The Zn$_{\mathrm{Mg}}$ defect in Ba$_{2}$MgAu [R3m] (1 out of 7) was studied in HISS, where its density of states within about 0.4 eV of the Fermi energy equals 0.795 states/eV per atom.
Within r2SCAN meta-GGA, Hf$_{3}$Zr$_{4}$TaN$_{8}$ [P3m1] is found to have a density of states within about 0.4 eV of the Fermi energy of 0.263 states/eV per atom.
Within r2SCAN meta-GGA, Zr2Pt9Sn [P4/mmm] is found to have a density of states within about 0.4 eV of the Fermi energy of 0.235 states/eV per atom.
The Fe$_{\mathrm{Ni}}$ defect in NbNiB [P$\bar{6}$2m] (1 out of 9) was studied in r2SCAN meta-GGA, where its density of states within about 0.4 eV of the Fermi energy equals 0.526 states/eV per atom, its spin polarization near the Fermi level equals 0.89 %, its net spin magnetisation per cell equals 1.849 μ_B and its max. atomic spin moment m$_{s}$ equals 1.855 μ_B.
The Ag$_{\mathrm{Pd}}^{×}$ defect (site 4 of 4) in PtPd$_{9}$Ag$_{2}$ [P4/mmm] (24 atoms per supercell) was studied in HSE06 hybrid DFT, where its density of states within about 0.4 eV of the Fermi energy equals 0.848 states/eV per atom.
The V$_{\mathrm{Ag}}^{×}$ defect (site 1 of 3) in Ag$_{5}$Al [Pmmn] (24 atoms per supercell) was studied in DFT-LDA, where its density of states within about 0.4 eV of the Fermi energy equals 0.310 states/eV per atom.
The V$_{\mathrm{La}}^{×}$ defect in LaRhGa [P6$_{3}$/mmc] (24 atoms per supercell) was studied in HSE06 hybrid DFT (remark: doubtful: the average over energy may be far from the value at the Fermi level itself, and can even change the other way), where its density of states within about 0.4 eV of the Fermi energy equals 0.576 states/eV per atom.
The Sr$_{\mathrm{Ca}}$ defect in CaRuZn [C2/m] (1 out of 12) was studied in GGA-PBEsol, where its density of states within about 0.4 eV of the Fermi energy equals 0.619 states/eV per atom.
Co substituting for Hf (4-fold site) in Hf3Ge2 [P4/mbm] (1 in 18) was studied in BEEF-vdW, where its density of states within about 0.4 eV of the Fermi energy equals 0.626 states/eV per atom, its spin polarization near the Fermi level equals -3.34 %, its net spin magnetisation per cell equals 1.73 μ_B and its max. atomic spin moment m$_{s}$ equals 1.627 μ_B.
Ru3Al2Si [P2/m] was studied in GGA-PBEsol, where its density of states within about 0.4 eV of the Fermi energy equals 0.555 states/eV per atom.
Ti$_{2}$TaNbCo$_{12}$ [P4/mmm] was studied in MS1, where its density of states within about 0.4 eV of the Fermi energy equals 0.637 states/eV per atom.
Within GGA-PBEsol, Sc$_{10}$C$_{2}$NCl$_{15}$ [P1] is found to have a density of states within about 0.4 eV of the Fermi energy of 0.360 states/eV per atom.
A neutral H interstitial in Sc4CSb2 [I4/mmm] (35-atom cell) was studied in r2SCAN meta-GGA, where its density of states within about 0.4 eV of the Fermi energy equals 0.679 states/eV per atom.
Within vdW-DF3-opt2, Sc9Al3O2 [P-3m1] is found to have a density of states within about 0.4 eV of the Fermi energy of 0.868 states/eV per atom.
Within MGGAC, rock salt InP [Fm$\bar{3}$m] is found to have a density of states within about 0.4 eV of the Fermi energy of 0.410 states/eV per atom.
Within r2SCAN meta-GGA, La3Pt4Ga4 [Immm] is found to have a density of states within about 0.4 eV of the Fermi energy of 0.673 states/eV per atom and a highest phonon frequency at q = 0 for the cell used in the calculation of 221.7 cm⁻¹.
Within GGA-PBEsol, Hf substituting for V (next to 4 Ti and 4 V) in TiV2Ir [F-43m] (1 in 16) is found to have a density of states within about 0.4 eV of the Fermi energy of 0.841 states/eV per atom.
Ba3Pt7Ga2 [C2/m] was studied in r2SCAN meta-GGA, where its density of states within about 0.4 eV of the Fermi energy equals 0.368 states/eV per atom.
The P$_{\mathrm{N}}$ defect (next to 3 Nb and 3 Ti) in ZrTiNb$_{2}$N$_{4}$ [P3m1] (1 out of 16) was studied in r2SCAN meta-GGA, where its density of states within about 0.4 eV of the Fermi energy equals 0.322 states/eV per atom.
Within r2SCAN+D3(BJ)-ATM+SOC, TaNbRu [Fmm2] (remark: doubtful: the average over energy may be far from the value at the Fermi level itself, and can even change the other way) is found to have a density of states within about 0.4 eV of the Fermi energy of 0.812 states/eV per atom.
The Al$_{\mathrm{Ga}}$ defect (next to 8 Ga and 4 Hf) in HfZrGa$_{6}$ [P4/mmm] (1 out of 24) was studied in GGA-PBEsol, where its density of states within about 0.4 eV of the Fermi energy equals 0.393 states/eV per atom.
Within GGA-PBEsol, the V$_{\mathrm{La}}^{×}$ defect in LaRh$_{2}$NiGa$_{4}$ [R$\bar{3}$m] (32 atoms per supercell) is found to have a density of states within about 0.4 eV of the Fermi energy of 0.473 states/eV per atom.
The V$_{\mathrm{C}}^{×}$ defect in Ta$_{2}$RhC [R$\bar{3}$m] (28 atoms per supercell) was studied in HSE06 hybrid DFT, where its density of states within about 0.4 eV of the Fermi energy equals 0.466 states/eV per atom.
The V$_{\mathrm{Pd}}^{×}$ defect in PdAgS$_{4}$ [P2/c] (24 atoms per supercell) was studied in HISS (remark: doubtful: the cell's symmetry or starting geometry may have kept it from a lower structure), where its density of states within about 0.4 eV of the Fermi energy equals 0.349 states/eV per atom.